Calculated properties

We ran DFT (r2SCAN) on interstitial O in zinc-blende GaAs in F-43m (charge -2) and found that its O–Ga distance to the 4 nearest Ga neighbors is 2.06 Å, its stretching force constant between oxygen and each of its 4 nearest gallium atoms is 2.1 eV/Å², its O–As distance to the 6 nearest As neighbors is 2.98 Å and its stretching force constant between oxygen and each of its 6 nearest arsenic atoms is 2.4 eV/Å².
When the point defect O_{N} in hexagonal gallium mononitride (defect charge of +1) is calculated with DFT (PBEsol), the O–Ga distance to the 3 nearest Ga neighbors is 2.03 Å, the stretching force constant between oxygen and each of its 3 nearest gallium atoms is 2.6 eV/Å², the 4th shortest O–Ga interatomic distance is 2.04 Å and the bond-stretching force constant k between O and its 4th closest Ga atom is 2.2 eV/Å².